Simulation summary

Q: What does r2SCAN meta-GGA give for CaCu4In (F-43m) (+3% biaxial strain in the (110) plane)?
A: The crystal density is 7.027 g/cm3, the mean distance to the closest neighbouring atom is 2.664 Å, the minimum distance from In to its nearest neighbors is 2.928 Å, the longest In–X distance (X = first-shell neighbor) is 3.178 Å and the perpendicular strain ε_⊥ along the (110) normal is -2.222 %.

Q: What does r2SCAN+D3(BJ) give for Re2WS2Se4 (No. 156)?
A: The crystal density is 8.784 g/cm3, the mean distance to the closest neighbouring atom is 2.482 Å, the unit-cell edge length a is 3.217 Å, the length of lattice vector c is 19.75 Å and the ⟨d⟩ from the Re site to its 6 NNs is 2.517 Å.

Task: estimate the r2SCAN+D3(BJ) result for HfSSe (No. 3).
Answer: crystal density 5.498 g/cm3, mean distance to the closest neighbouring atom 2.428 Å, unit-cell edge length a 3.870 Å, b 5.747 Å, length of lattice vector c 3.931 Å and conventional-cell β 90.01 deg

Task: estimate the r2SCAN meta-GGA result for V4GaS8 (F-43m) (-0.75% biaxial strain in the (001) plane).
Answer: crystal density 3.970 g/cm3, mean distance to the closest neighbouring atom 2.264 Å, minimum distance from Ga to its nearest neighbors 2.268 Å, longest Ga–X distance (X = first-shell neighbor) 2.268 Å and perpendicular strain ε_⊥ along the (001) normal 0.613 %